First-principles data

* tetragonal BiPd3Sn4Sr2 in P-4m2, #115: r2SCAN meta-GGA unscreened Drude plasma energy 3.76 eV, lowest bare plasma energy over all polarisations 2.47 eV, lowest plasmon frequency 11.96 eV, −ε1/ε2 at 633 nm 0.35, absorptance averaged over the solar spectrum in the opaque limit 40 %, fraction of daylight transmitted by a 10-nm-thick film 32 %